Calculated properties

At the PBEsol on r2SCAN+rVV10 geometries level, a t-Hf0.5Zr0.5O2 (112) slab in vacuum (P42/nmc, 8 cation layers) (indices defined for lattice constants 3.6, 3.6, 5.2 Å, hafnium and zirconium occupying alternate planes, double-sided adsorption with 5 H2O per side in a 37 Å² cell) (remark: the same calculation in r2SCAN+rVV10 missed its lab check; it may have no barrier to the lower form; only metastable) shows a surface energy γ (mean of both faces, relative to the crystal and free H2O at 0 K) of -0.87 J/m2.

According to RPBE//r2SCAN+rVV10, the reaction O-SnBr3* + H2O → O-SnBr2(OH)* + HBr (co-reactant's ligand exchange; following O-H* + SnBr4 → O-SnBr3* + HBr; the grafted Sn is bonded to one O and two OH of the surface) on hydroxylated β-Ga2O3(010), with 5.8 terminal OH and 5.8 bridging OH per nm² (1.37 nm² cell) (remark: r2SCAN+rVV10 missed its lab check on barriers; a higher saddle may lie on the way; a lower path may exist; the barrier may be largely the molecule's release from another site; the saddle covers only part of the step) has a ΔE‡ (from the adsorbed state) of 0.77 eV, a transition state energy with respect to the isolated reactants of 0.62 eV and an overall barrier height, largest energy difference between any state and a later, higher one, counting desorption of 0.77 eV.

At the r2SCAN meta-GGA level, an extra Ir atom in amorphous ZrO2 (charge +1, mean over cells) (remark: not checked against measurements; a learned potential made the glass; a saddle is unconfirmed) shows a ΔE‡ for 10 Å migration from the lowest-energy site of 3.38 eV.

At the HISS level, Ga on Al's site next to interstitial H in alpha-Al2O3 (space group R-3c) (net spin 1 μB at charge -2 and 0 μB at charge -3, in a metastable form at charge -2) (remark: it has rearranged away from the named sites; the pair isn't bound at some charges; such values missed their lab check) shows a vertical electron photoionization energy of the defect in charge state -3 of 3.48 eV and an E_em^vert (h⁺ capture, initial q = -3) of 5.97 eV.

According to r2SCAN on HSE06 geometries, phosphorus at the silicon position neighboring a vacancy on the oxygen sublattice (P_Si–V_O) in zircon-type ZrSiO4 (charge 0, spin 1/2, about Cs symmetry, nucleus: Zr with 7 O at 2.12 to 2.28 Å, 3.67 Å from the atom with the most spin) has a spin-up minus spin-down electron count in the atom's Voronoi cell of 0.169 electrons.

At the r2SCAN on r2SCAN+rVV10 geometries level, a free-standing (101) film of 12 cation layers cut from polar orthorhombic (Pca21) HfO2 (polar axis c, with 3 H2O taken up on each face and 1 × (H⁺ taken off on the positive face and H⁺ added on the negative face) per 36 Å² cell) (remark: not checked against measurements; the bare film is only metastable) shows a ΔE per cell for H2O uptake by the bare film (ΔE < 0 is favorable) of -10.817 eV.

According to r2SCAN meta-GGA, a Ga atom (bonded to 4 O; 2.27 Å from the defect) at interstitial H (charge -1; as a hydroxyl; nearest metals Ga at 2.3 Å, Zn at 2.4 Å, In at 3.0 Å, Ga at 3.1 Å and In at 3.1 Å) in amorphous oxide with a metal composition of In:Ga:Zn = 1:1:2 (remark: such values missed their lab check; a learned potential made the glass; it may ionize in a larger cell; metals trap two of the electrons, and in HSE06 such forms are almost never as stable as charge +1) has a ⁷¹Ga quadrupole coupling C_Q (eQV_zz/h) of 15.0 MHz and a quadrupolar asymmetry of 0.82.

According to transition-state theory on HSE06-D3(BJ)//r2SCAN+rVV10, the reaction O-SiMe2(OMe)* + O3 → O-SiMe(OMe)(OOOMe)* (oxidant's insertion; following O-H* + SiMe2(OMe)2 → O-SiMe2(OMe)* + MeOH; the grafted Si is bonded to one O of the surface) on α-cristobalite SiO2(101) with 4.9 single silanols per nm² (1.63 nm² cell) (remark: not checked against measurements; a lower path may exist; one determinant describes ozone poorly) has a log₁₀ of the rate of crossing the barrier from the gas, per free site, in s⁻¹, at p = 1 Torr and T = 100 °C of -13.0, a log₁₀ of the rate of crossing the barrier from the gas, per free site, in s⁻¹, at p = 1 Torr and T = 200 °C of -9.8, a log₁₀ of the rate of crossing the barrier from the gas, per free site, in s⁻¹, at p = 1 Torr and T = 300 °C of -7.7, a log₁₀ of the rate of crossing the barrier from the gas, per free site, in s⁻¹, at p = 1 Torr and T = 400 °C of -6.2, a base-10 logarithm of the rate constant (s⁻¹) at 100 °C, with the adsorbed state as the initial state of -5.2 and a base-10 logarithm of the rate constant (s⁻¹) at 200 °C, with the adsorbed state as the initial state of -1.6.

According to binary-encounter-Bethe (BEB) theory on G0W0 levels//ωB97X-D3(BJ), gaseous PbO (name: lead monoxide) (remark: not checked against measurements; too low, as an outer core shell is left out) has a Maxwellian EII rate coefficient at kT_e = 2 eV of 3.7e-16 m³/s, a Maxwellian EII rate coefficient at kT_e = 3 eV of 2.5e-15 m³/s, a Maxwellian EII rate coefficient at kT_e = 5 eV of 1.3e-14 m³/s and a Maxwellian EII rate coefficient at kT_e = 10 eV of 5.5e-14 m³/s.

At the HSE06 (partly with r2SCAN force constants) + T-matrix level, fluorine at the arsenic position (F_As) in cubic BAs (space group F-43m) (q = -1, S = 1/2, F displaced from the lattice site) (remark: not checked against measurements; leaves out scattering by the defect's spin or reorientation) shows a lowest phonon scattering resonance frequency (sharp or broad) from phase-shift analysis of 3.7 THz.

According to rev-vdW-DF2, the reaction CH3NH* → CH2NH* + H* on Al/Cu-terminated η2-CuAl(001) (axes b < c < a) (remark: this method missed its lab check; the saddle is mainly another motion than the bond's breaking) has a forward activation barrier from the adsorbed reactant of 1.23 eV.

At the r2SCAN+rVV10//rev-vdW-DF2 level, the reaction Ru(acac)(CO)2* → Ru(acac)(CO)* + CO* on Al/Ru-terminated RuAl(110) (acac: acetylacetonate) (remark: this method puts whole depositions too far uphill; the slab's lower magnetic state isn't used) shows an energy of reaction with all species adsorbed separately of -0.49 eV.

At the PBEsol on r2SCAN geometries level, vacancy-mediated migration of nickel in AlRh (space group Pm-3m) (replacing aluminum, with an aluminum-site vacancy as its partner) (remark: not checked against measurements) shows a solute–vacancy binding energy (positive = attractive) of -0.17 eV.

At the RPBE ΔSCF on r2SCAN+rVV10 geometries level, a Si atom (in H2ISi; bonded to 2 H and I, and to Ti of the surface) of the adsorbed product of the step SiH2I2 → SiH2I* + I* on bare TiN(100) (coverage 0.86 per nm²) (remark: not checked against measurements; the program warned about the relaxation's electronic state; the product may have lower forms) shows a vacuum-referenced Si 2p3/2 binding-energy shift (work function of the adsorbate-free surface added) vs. gas-phase SiH2I2 (Si bonded to 2 H and 2 I) of -5.08 eV.

At the ωB97M-V/SMD//B3LYP-D4 level, the aqueous cleavage of the Si-O bond of Si(OSiH3)F2-OSiH3 (a cluster model of SiO2) by F⁻ (1 further explicit water, etchant at 1 mol/L, associative path) (remark: this method missed its lab check; the change with temperature is unreliable; with so few waters the barrier may be far off) shows a ΔG‡ at 80 °C (maximum rise in G from the reactants or any prior minimum) of 87.9 kJ mol⁻¹ and a log10 of the pseudo-first-order Eyring rate constant per bond in s⁻¹ at 80 °C and 1 mol/L etchant of -0.1.

At the LAK on r2SCAN geometries level, an O atom (bonded to 1 In, 1 Ga and 1 Zn; 3.43 Å from the defect) at an O vacancy (charge +2; the missing O was bonded to 1 In and 1 Ga; nearest metals In at 2.3 Å, Zn at 2.9 Å, Ga at 3.1 Å, In at 3.2 Å and In at 3.3 Å) in amorphous InGaZnO4 cooled from the melt at 3 K/ps (remark: such values missed their lab check; a learned potential made the glass; includes a lasting rearrangement of the glass) shows a ¹⁷O NMR quadrupolar coupling parameter C_Q of 5.35 MHz.

At the optB88-vdW//rev-vdW-DF2 level, the reaction ZrHCl3* + H* → ZrCl3* + H2* on Al-terminated D023-ZrAl3(110) (remark: the same calculation in rev-vdW-DF2 missed its lab check; a stray imaginary mode, so a lower structure may lie near; no saddle was found on the path) shows a proposed-path barrier height with the reactants adsorbed far apart as the zero of energy of 1.05 eV.

According to ωB97X-D3(BJ), the vapor-phase conversion of RuCl4 and SiH2I2 into RuCl3I and SiH2ClI by exchange of ligands (remark: a ground state's spin is unsure) has a change in entropy from reactants to products at 298 K and 1 bar of 13.5 J/(mol K) and a reaction zero-point energy change ΔE_ZPE of 0.9 kJ mol⁻¹.

At the r2SCAN+rVV10//rev-vdW-DF2 level, the reaction 7 AlH3(N(CH3)3)(g) + 3 [CuCl]3(g) → Cu9Al4(s) + 3 AlCl3(g) + 7 N(CH3)3(g) + 21/2 H2(g) (remark: this method missed its lab check, putting depositions too far uphill) shows an electronic reaction energy ΔE_r of -15.20 eV, a Gibbs free energy change at 200 °C for gaseous reactants and products each at 1 bar of -21.14 eV, a Gibbs free energy change at 300 °C for gaseous reactants and products each at 1 bar of -22.29 eV and a Gibbs free energy change at 400 °C for gaseous reactants and products each at 1 bar of -23.46 eV.

According to DLPNO-CCSD(T)/CBS//B3LYP-D4 plus ωB97M-V/SMD solvation, the aqueous Si(OH)2F-OSi(OH)3 + HF2⁻ reaction (Si–O cleavage, SiO2 cluster model) (no extra explicit waters, [etchant] = 1 mol/L, by an associative mechanism) (remark: this method missed its lab check; the change with temperature is unreliable; with so few waters the barrier may be far off) has a log10 of the pseudo-first-order Eyring rate constant per bond in s⁻¹ at 80 °C and 1 mol/L etchant of 7.1.

According to ωB97M-V/SMD//B3LYP-D4, the third transition state in the aqueous cleavage of the Si-N bond of Si(OH)3-NHSi(OH)3 (a cluster model of silicon nitride) by HO2⁻ (keeping its O-O bond) (3 further explicit waters, etchant at 1 mol/L, associative path; at this point: Si-N breaks) has a Wiberg index of the scissile Si–N bond to the leaving group of 0.23, a q_IAO(central Si) of 1.87 e and an intrinsic atomic orbital (IAO) charge of the departing nitrogen of -1.00 e.

At the r2SCAN ΔSCF on r2SCAN+rVV10 geometries level, a surface In atom (bonded to 5 O, and to Cl of the adsorbate; 1.3 Å below the adsorbate-free surface's top heavy atom) beside reacted SiMe3Cl (split into C3H9FSi (with F from the slab, with no bond to the surface) and Cl (on In)) on fluorinated bixbyite In2O3(111) surface (3.4 bridging F/nm²) (0.56 nm⁻² coverage) (remark: its lab check passed, but had no case like this; other products may be lower) shows a XPS chemical shift of In 3d5/2 from the substrate component of 0.27 eV, an initial-state term of ΔE_B(In 3d5/2) relative to the substrate line of 0.22 eV and an In 3d5/2 XPS shift due to final-state effects, measured from the substrate's own peak of 0.05 eV.

According to r2SCAN meta-GGA, an added Pd atom in a-SiCN:H (H content 39 at.%) (cell average, taking the minimum-energy configuration from each cell) (remark: not checked against measurements; the glass is a bond-switching model) has a (+2/0) defect level above the top of the valence band of 0.36 eV and a (0/-1) defect level above the top of the valence band of 3.24 eV.

According to r2SCAN meta-GGA, a Zn atom (bonded to 4 O; to 3 O without the defect; 3.69 Å from the defect) at an O vacancy holding one H (charge +1; as H on metal; the missing O was bonded to 2 In and 1 Zn; nearest metals Zn at 1.8 Å, In at 2.0 Å, In at 2.3 Å, In at 3.2 Å and Zn at 3.5 Å) in amorphous In-Zn oxide (In:Zn = 1:2) (remark: not checked against measurements; a learned potential made the glass; without the cell's charged background, about 0.2 eV higher per unit of positive charge; with the core hole its sign may differ) has an initial-state chemical shift of the Zn 1s binding energy from its mean in the defect-free film of 0.57 eV and an initial-state chemical shift of the Zn 1s XPS binding energy from the same atom's defect-free value of -0.11 eV.

According to ωB97M-V//ωB97X-D3(BJ), the gas-phase dissociation BMe2Ph → BMe2 + Ph (remark: not checked against measurements) has a dissociation energy at 0 K of 5.04 eV.

According to DFT (PBEsol), Si diffusion along the Σ3 (112)[1-10] symmetric tilt grain boundary in fcc Ir (remark: the same calculation in r2SCAN missed its lab check) has a total activation energy for diffusion along [1-10] of 2.49 eV and a total activation energy for diffusion along [11-1] of 3.00 eV.

According to optB88-vdW//rev-vdW-DF2, the reaction Ru(CH3)Cp(CO)2* → Ru(CH3)(CO)2* + (Cp)* on Ru(0001) precovered with 10.1 O per nm² (surface cell area 1.59 nm²) (remark: the same calculation in rev-vdW-DF2 missed its lab check on clean surfaces' barriers; DFT didn't follow the whole path) has a forward activation barrier from the adsorbed reactant of 1.89 eV and a transition-state level on the energy profile, with the gas-phase reactant as zero of 0.69 eV.

At the DFT (PBEsol) level, Pt randomly substituted for Ni in NiSi2 (space group Fm-3m) (12.1 defects per 100 lattice sites, i.e. 36% of the Ni sublattice) shows a density of 6.45 g cm⁻³ and a ΔV/V_0 vs. the defect-free crystal with equal site count (uncertainty ≥ 0.5 percentage points) of 8.0 %.

According to transition-state theory on r2SCAN+rVV10, a single Cu adatom on the Nb(100) surface (remark: this method missed its lab check on barriers) has a hop frequency per pathway in the easiest direction at 25 °C of 1.6 s⁻¹, a hop frequency per pathway in the easiest direction at 100 °C of 470 s⁻¹, a hop frequency per pathway in the easiest direction at 250 °C of 300000 s⁻¹ and a hop frequency per pathway in the easiest direction at 400 °C of 1.1e+07 s⁻¹.

At the transition-state theory with Eckart tunneling on r2SCAN-D4//ωB97X-D3(BJ) level, the vapor-phase conversion of RhCl3 and SiH2Cl2 into RhHCl2 and SiHCl3 by exchange of ligands (remark: not checked against measurements; in ωB97M-V at 300 °C it's limited by collisions, so only an upper bound; a ground state's spin is unsure; needs a change of spin, so may be far slower; overstated, as the saddle lies below the reactants; a second search found a slower path, over a saddle) shows a log10 of the singlet-channel high-pressure limiting rate coefficient in cm³ molecule⁻¹ s⁻¹ at 100 °C of -9.6, a log10 of the singlet-channel high-pressure limiting rate coefficient in cm³ molecule⁻¹ s⁻¹ at 200 °C of -9.5, a log10 of the singlet-channel high-pressure limiting rate coefficient in cm³ molecule⁻¹ s⁻¹ at 300 °C of -9.5 and a log10 of the singlet-channel high-pressure limiting rate coefficient in cm³ molecule⁻¹ s⁻¹ at 400 °C of -9.5.

At the DFT (PBEsol) level, Ru36Si54N10 as a non-crystalline solid (quenched from the melt) (remark: a learned potential made the glass) shows a density of 6.59 g cm⁻³.

According to r2SCAN meta-GGA, Be on In's site in InAl3As4 (space group P-43m) (an ordered alloy) has a Q_Bader(Be), q = -1 of 1.58 e.